Computed values

[HSE06] wurtzite cadmium telluride, S(Te) defect, on 1 of 18 sublattice sites: unit-cell parameter a = 4.610 angstrom, unit cell dimension c = 7.551 angstrom, ⟨d_NN⟩ (dopant site, 4-fold coordination) = 2.605 angstrom, change in average atomic volume = -1.763 %
[SCAN+rVV10] InAl4P5 [I-4m2], neutral Al-on-In antisite, 50-atom cell: theoretical largest eigenvalue gap in the neighborhood of the Fermi level = 1.862 eV, theoretical gap between the highest occupied and lowest unoccupied levels = 1.862 eV
[PBEsol] Pd2SbTe3 [#147], Nb(Sb) defect, on 1 of 6 sublattice sites: D(E) averaged from about 0.4 eV below to about 0.4 eV above E_F = 0.527 states/eV per atom
[PET-OMAD-S (machine-learned potential)] Ru2CuAl3 [Pmma], (100) surface, 10.4 Å film: surface energy σ = 2.04 J/m2
[EAM (force field)] D019 MoCo3 [P63/mmc], (0001) surface, 8.1 Å film: surface energy σ = 1.77 J/m2
[vdW-DF3-opt2] (110)-oriented Ti4RhAg surface [#123], 8.5 Å slab: theoretical E_g = 0.00 eV
[PET-OMat-S (machine-learned potential)] (001)-oriented orthorhombic antiperovskite Ba3SiO surface, 11.1 Å slab: surface energy σ = 0.31 J/m2
[HSE06] FeAl6 [#63]: D(E) averaged from about 0.4 eV below to about 0.4 eV above E_F = 0.249 states/eV per atom